DFT results

AlCdCuHgSe4 (No. 82)
functional: DFT-PBEsol
volume: 25 Å³ per atom

VMo6 (R-3m), (10-11) surface, 3.7 Å film
functional: DFT-HSE06
remark: doubtful: it includes the strain energy of another functional's geometry
surface energy: 3.3 J/m²

(100)-oriented AlIn4Sb5 surface (No. 119), 9.1 Å thin film
functional: BEEF-vdW
electron affinity: 4.1 eV

Ag8SeTe3 (No. 1), neutral point defect V_{Ag} (next to 3 Ag, 1 Se and 3 Te), simulation box of 24 atoms
functional: DFT-r2SCAN
mean outward shift of the defect site's first shell of neighbours: -0.148 Å
largest shift of a host atom: 1.913 Å

(0001)-oriented Co2Fe7 surface (No. 164), 21.8 Å thin film
functional: vdW-DF2
magnetic moment: 2.4 μB per atom

(001)-oriented CaMg4Pd2 surface (No. 136), 11.0 Å thin film
functional: DFT-r2SCAN
surface energy: 1.0 J/m²

SrNiCuGa (R3m)
functional: DFT-r2SCAN
density of states within about 0.4 eV of the Fermi level: 0.531 states/eV per atom

(100)-oriented Ag2GaInTe4 surface (No. 121), 9.4 Å thin film
functional: r2SCAN+D3(BJ)-ATM
electron affinity: 4.1 eV

ScHfZr2 (P4/mmm), neutral Sc-on-Hf antisite, 32-atom cell
functional: vdW-DF-cx
density of states within about 0.4 eV of the Fermi level: 1.439 states/eV per atom

WZ AsGa, point defect Li_{Ga}, sublattice concentration 1/18
functional: DFT-HSE06
remark: doubtful: it includes the strain energy of another functional's geometry
substitution energy: 1.9 eV

Ga3NPSb (No. 156)
functional: DFT (LDA)
density of states within about 0.2 eV of the Fermi level: 0.171 states/eV per atom

N6Sc5Y (No. 123), point defect Pb_{Sc} (site 2 of 3), sublattice concentration 1/20
functional: DFT-r2SCAN
substitution energy: 7.2 eV